Pd2As (space group Cmc21); r2SCAN + spin-orbit coupling (remark: The undoped crystal's own electrons and holes change the coefficient by 10 μV/K or more up to 10²¹ per cm³ at 300 K, up to 10²¹ at 600 K and up to 10²¹ at 900 K, and the second set's often at heavier doping and lower temperature too. Those values, of which some even have their sign reversed, hang on the overlap, and on giving electrons and holes the same relaxation time. r2SCAN can close a real gap. HSE06 gives these bands no gap); undoped conductivity over relaxation time (a, 300 K): 170 ×10¹⁸ per Ω m s; undoped conductivity over relaxation time (a, 600 K): 170 ×10¹⁸ per Ω m s; undoped conductivity over relaxation time (a, 900 K): 180 ×10¹⁸ per Ω m s; undoped conductivity over relaxation time (b, 300 K): 170 ×10¹⁸ per Ω m s; undoped conductivity over relaxation time (b, 600 K): 170 ×10¹⁸ per Ω m s; undoped conductivity over relaxation time (b, 900 K): 170 ×10¹⁸ per Ω m s